Calculated properties

At the scalar-relativistic ωB97M-V level, the Be–In pair (neutral atoms, isolated) (lowest electronic state found, relative to the separated-atom limit) (remark: not checked against measurements) shows a pair interaction energy at an interatomic distance of 0.4 Å of 794.3 eV, a pair interaction energy at an interatomic distance of 0.45 Å of 584.0 eV, a pair interaction energy at an interatomic distance of 0.5 Å of 442.5 eV, a pair interaction energy at an interatomic distance of 0.6 Å of 267.3 eV, a pair interaction energy at an interatomic distance of 0.7 Å of 161.5 eV and a pair interaction energy at an interatomic distance of 0.8 Å of 99.01 eV.
According to HSE06 on r2SCAN+rVV10 geometries, Li+Nb co-substituted rocksalt GaN (cation-site fractions: 12.5% Li, 12.5% Nb) (no applied stress, one SQS realization with cell contents Ga36Li6Nb6N48) (remark: not checked against measurements) has a valence-band maximum relative to that of the wurtzite phase, aligned at the anions of -0.94 eV and a ΔCBM vs. wurtzite, anion alignment of 0.36 eV.
At the ωB97X-D3(BJ) level, gaseous SnF2(NH2)2⁺ (doublet, cation of: diamidodifluorotin) shows a Sn–F distance (center to ligand) of 1.874 Å, a shortest centre–ligand Sn–N bond distance of 1.945 Å, a maximum Sn–N distance (central atom to ligand) of 2.188 Å, a ∠F–Sn–F of 113 degrees, a minimum F-Sn-N angle of 92 degrees and a ∠(F–Sn–N)_max of 122 degrees.
At the HSE06+rVV10 on r2SCAN+rVV10 geometries level, one Cs atom on a free-standing pristine MoS2 monolayer with the trigonal prismatic 1H structure (remark: the same calculation in r2SCAN+rVV10 missed its lab check) shows an E_ads at the most favorable site, referenced to the isolated atom, positive for binding of 2.18 eV and an ETS − E_free atom for penetration through the sheet of 11.06 eV.